cubic Mg6Bi2N (No. 225), neutral Mg on the Bi site, cell size N_atoms = 36
functional: WC
N(E) within ~0.4 eV of EF: 0.216 states/eV per atom

β1-Cu3Al
functional: vdW-DF2
N(E) within ~0.4 eV of EF: 0.267 states/eV per atom

tetragonal Y2AuZn (No. 123), Au-site Ag, on 1 of 8 sublattice sites
functional: PBEsol
N(E) within ~0.4 eV of EF: 0.746 states/eV per atom

tetragonal ZrGaSe (No. 129)
functional: HSE06
N(E) within ~0.4 eV of EF: 0.335 states/eV per atom

tetragonal Y2Zn4GaAl3 (No. 115), Ga-site Hg, on 1 of 4 sublattice sites
functional: r2SCAN-L
N(E) within ~0.4 eV of EF: 0.272 states/eV per atom

ScSb (P63/mmc)
functional: OFR2
remark: doubtful
N(E) within ~0.4 eV of EF: 0.196 states/eV per atom

orthorhombic Y4PtAl3 (No. 25)
functional: optB88-vdW
N(E) within ~0.4 eV of EF: 0.872 states/eV per atom

monoclinic PdNb2Se2S4 (No. 12)
functional: HSE06+D3(BJ)
N(E) within ~0.4 eV of EF: 0.122 states/eV per atom

monoclinic La5YIn6 (No. 12), neutral In vacancy (next to 6 In, 7 La and 1 Y), cell size N_atoms = 24
functional: PBEsol
remark: doubtful: it relaxed to a cell whose proportions differ from the given one's by over 8%
N(E) within ~0.4 eV of EF: 0.835 states/eV per atom

trigonal Mo2Ru3Co2 (No. 156), Co-site Ni (site 4 of 4), 8.33% Ni-doped
functional: r2SCAN+rVV10
N(E) within ~0.4 eV of EF: 0.935 states/eV per atom
spin polarisation in the vicinity of the Fermi level: -19.32 %
total spin moment ms of the cell: 19.49 Bohr magnetons
maximum atom-resolved spin moment: 2.004 Bohr magnetons

trigonal TiPt4Se8Te2 (No. 156), neutral Te vacancy (site 1 of 2), cell size N_atoms = 45
functional: r²SCAN
N(E) within ~0.4 eV of EF: 0.309 states/eV per atom
spin polarisation in the vicinity of the Fermi level: 7.35 %
total spin moment ms of the cell: 0.244 Bohr magnetons
maximum atom-resolved spin moment: 0.092 Bohr magnetons

tetragonal La2Rh4ZnGa3 (No. 115), neutral Rh vacancy (site 2 of 3), cell size N_atoms = 30
functional: PBEsol
N(E) within ~0.4 eV of EF: 0.563 states/eV per atom

tetragonal Ge3Si2C (No. 119)
functional: GFN1-xTB (tight binding)
N(E) within ~0.4 eV of EF: 0.108 states/eV per atom

hexagonal RuIr (No. 187), Ir-site Ni (next to 12 Ir), 25% Ni-doped
functional: SCAN
remark: doubtful: the average over energy may be far from the value at the Fermi level itself, and can even change the other way
N(E) within ~0.4 eV of EF: 0.851 states/eV per atom

orthorhombic Cu14ZnGe (No. 38)
functional: HISS
N(E) within ~0.4 eV of EF: 0.213 states/eV per atom

TiNb2Al9 (Fmmm), Zn substituting for Al (site 4 of 4), 1 in 27
functional: r2SCAN+rVV10
N(E) within ~0.4 eV of EF: 0.295 states/eV per atom